Within r2SCAN, an O atom (bonded to 2 In, 1 Ga and 1 Zn; 2.75 Å from the defect) at an O vacancy holding one H (charge +1; as H on metal; the missing O was bonded to 2 In and 1 Ga; nearest metals Ga at 1.9 Å, In at 2.1 Å, In at 2.7 Å, In at 3.5 Å and In at 3.6 Å) in a-InGaZnO4 (remark: such values missed their lab check; a learned potential made the glass) is found to have a C_Q (e²qQ/h) of ¹⁷O of 2.45 MHz and an EFG asymmetry parameter η of 0.41.